At the r2SCAN level, Cu2InGaO4 (P-3m1, trigonal) shows a highest polar longitudinal frequency of 734 cm-1. According to r2SCAN, strontium nitride chloride (R-3m, rhombohedral) has a highest polar longitudinal frequency of 452 cm-1. According to r2SCAN+U and HSE06, LiCrP2O7 (P21) has a highest polar longitudinal frequency of 1262 cm-1. At the r2SCAN level, Mg4Sb2O9 (P-3c1, trigonal) shows a highest polar longitudinal frequency of 752 cm-1. According to r2SCAN and r2SCAN+rVV10, ZnPSeS2 (C2/m, monoclinic) has a highest polar longitudinal frequency of 590 cm-1. At the r2SCAN and HSE06 level, Cu2ZnO3 (Pmmn) shows a highest polar longitudinal frequency of 648 cm-1. According to r2SCAN+U and HSE06, Mn2Pd3O8 (C2/m, monoclinic) has a highest polar longitudinal frequency of 657 cm-1. According to r2SCAN and r2SCAN+rVV10, MgSnAsP (I2_12_12_1, orthorhombic) has a highest polar longitudinal frequency of 373 cm-1. According to r2SCAN, Sr4PtZr3O12 (P-1, triclinic) has a highest polar longitudinal frequency of 729 cm-1. According to r2SCAN, Ca6SnO8 (Fm-3m, cubic) has a highest polar longitudinal frequency of 583 cm-1. According to r2SCAN, RbSb(SO4)F2 (Pna2_1, orthorhombic) has a highest polar longitudinal frequency of 1252 cm-1. At the r2SCAN level, kesterite copper zinc silicon selenide shows a highest polar longitudinal frequency of 405 cm-1. According to r2SCAN, strontium metaphosphate (P2_1/c, monoclinic) has a highest polar longitudinal frequency of 1355 cm-1. At the r2SCAN and r2SCAN+rVV10 level, lithium tartrate (Cc, monoclinic) shows a highest polar longitudinal frequency of 3181 cm-1. At the r2SCAN+rVV10 and PBEsol+U level, RbMnSb (P4/nmm, tetragonal) shows a highest polar longitudinal frequency of 196 cm-1. At the r2SCAN+rVV10 and HSE06 level, C18H16MnN5O4 (P-1, triclinic) shows a highest polar longitudinal frequency of 3197 cm-1.